First-principles data

| compound | space group | method | hole eff. mass (directional harmonic avg.) [mₑ] |
|---|---|---|---|
| CdBeRb2As2 | P-4m2 | GGA-PBEsol | 0.372 |